{"formula": "orthorhombic Sn₂HfSiO₈", "sg": "#65", "xc": "r2SCAN", "hole effective mass (harmonic mean over directions) [m₀]": 1.801}
{"formula": "monoclinic MgSbS₂Cl", "sg": "#12", "xc": "PBEsol", "hole effective mass (harmonic mean over directions) [m₀]": 1.528, "G_H [GPa]": 24.19, "aggregate Young's modulus Y (VRH) [GPa]": 59.78, "highest Γ-point phonon frequency of the simulation cell [cm^-1]": 349.1, "Poisson's ratio (Voigt–Reuss–Hill average)": 0.235, "polycrystalline P-wave velocity [km s⁻¹]": 4.334}
{"formula": "KLiBe2P2", "sg": "P-3m1", "xc": "MS0", "hole effective mass (harmonic mean over directions) [m₀]": 0.476}
{"formula": "HgGa4P4Se", "sg": "R3m", "xc": "r2SCAN+D3(BJ)", "hole effective mass (harmonic mean over directions) [m₀]": 0.326}
{"formula": "monoclinic Zn₂Ge₂PAs₃", "sg": "#5", "xc": "PBEsol", "hole effective mass (harmonic mean over directions) [m₀]": 0.085, "G_H [GPa]": 42.73, "aggregate Young's modulus Y (VRH) [GPa]": 107.0, "highest Γ-point phonon frequency of the simulation cell [cm^-1]": 353.9, "Poisson's ratio (Voigt–Reuss–Hill average)": 0.252, "polycrystalline P-wave velocity [km s⁻¹]": 5.028}
{"formula": "trigonal Hf₄PtS₆Se₄", "sg": "#156", "xc": "rVV10", "hole effective mass (harmonic mean over directions) [m₀]": 2.065}
{"formula": "rhombohedral LaH₂I", "sg": "#166", "xc": "r2SCAN", "hole effective mass (harmonic mean over directions) [m₀]": 1.432}
{"formula": "triclinic Tl₃Ga₃SeS₂Te₃", "sg": "#1", "xc": "r2SCAN+D3(BJ)", "hole effective mass (harmonic mean over directions) [m₀]": 0.239, "G_H [GPa]": 10.69, "aggregate Young's modulus Y (VRH) [GPa]": 26.77, "Poisson's ratio (Voigt–Reuss–Hill average)": 0.252}
{"formula": "monoclinic Ba₄Au₂AsP", "sg": "#10", "xc": "HISS", "remark": "doubtful", "hole effective mass (harmonic mean over directions) [m₀]": 1.136}
{"formula": "LaSc3GaN5", "sg": "R3m", "xc": "r2SCAN", "hole effective mass (harmonic mean over directions) [m₀]": 0.762}
{"formula": "cubic Rb₂HfBr₆", "sg": "#225", "xc": "r2SCAN", "remark": "doubtful", "hole effective mass (harmonic mean over directions) [m₀]": 1.234}
{"formula": "B5N4Sb", "sg": "I-4", "xc": "r2SCAN", "hole effective mass (harmonic mean over directions) [m₀]": 0.832}
{"formula": "tetragonal Al₆PAs₅", "sg": "#115", "xc": "r2SCAN+rVV10", "hole effective mass (harmonic mean over directions) [m₀]": 0.281}
{"formula": "rhombohedral RbCd₂BO₃Br₂", "sg": "#155", "xc": "r2SCAN+D4", "hole effective mass (harmonic mean over directions) [m₀]": 2.181}
{"formula": "cubic LiZrIrSn", "sg": "#216", "xc": "LDA", "hole effective mass (harmonic mean over directions) [m₀]": 0.650}
{"formula": "trigonal MgCd₂Zn₅S₈", "sg": "#156", "xc": "mBJ", "hole effective mass (harmonic mean over directions) [m₀]": 0.895}
{"formula": "triclinic MgCdZnSe₃", "sg": "#1", "xc": "r2SCAN+rVV10", "hole effective mass (harmonic mean over directions) [m₀]": 0.362, "E_mix (ref. Mg₂ZnSe₃ and Cd₂ZnSe₃, both Cc) [meV per atom]": 0.358}
{"formula": "NaLiH2S2", "sg": "C2", "xc": "LDA", "hole effective mass (harmonic mean over directions) [m₀]": 1.276}
{"formula": "HfSeH2", "sg": "R3m", "xc": "LDA", "remark": "doubtful: the gap is so narrow that the bands may be inverted", "hole effective mass (harmonic mean over directions) [m₀]": 0.048}
{"formula": "tetragonal Rb₂ZrCl₄Br₂", "sg": "#87", "xc": "r2SCAN", "remark": "doubtful", "hole effective mass (harmonic mean over directions) [m₀]": 1.992}
{"formula": "monoclinic BaPdO₃", "sg": "#12", "xc": "vdW-DF", "hole effective mass (harmonic mean over directions) [m₀]": 2.525}
{"formula": "MgCdHgS3", "sg": "Cm", "xc": "LDA", "hole effective mass (harmonic mean over directions) [m₀]": 0.289}
{"formula": "Ba2SrH3O3Br3", "sg": "R3", "xc": "PBEsol", "hole effective mass (harmonic mean over directions) [m₀]": 1.198, "G_H [GPa]": 11.31, "aggregate Young's modulus Y (VRH) [GPa]": 30.54, "highest Γ-point phonon frequency of the simulation cell [cm^-1]": 3587, "E_mix (ref. SrHOBr and BaHOBr, both P3m1) [meV per atom]": -2.957, "Poisson's ratio (Voigt–Reuss–Hill average)": 0.350}
{"formula": "KAg3HfSe4", "sg": "P-43m", "xc": "PBEsol+SOC", "hole effective mass (harmonic mean over directions) [m₀]": 0.629, "G_H [GPa]": 3.36, "aggregate Young's modulus Y (VRH) [GPa]": 9.75, "C11 [GPa]": 52.69, "C12 [GPa]": 25.77}